Calculated properties

Calculations on a 2D sheet of monoclinic Se1 Te3 Zr2 (No. 6) (2 layers) with r2SCAN+D3(BJ) yield a mean distance to the closest neighbouring atom of 2.794 Å, a thickness t measured between outermost atomic centres of 10.30 Å and an average layer spacing d_avg of 6.685 Å.
With WC, we obtain for a substitutional Al impurity at the Ge site (AlGe) (site 1 of 2) in monoclinic Ge3 Hf3 N8 (No. 5) (1 in 6) a M_tot per cell of 0.998 μ_B and a maximum local spin moment of 0.152 μ_B.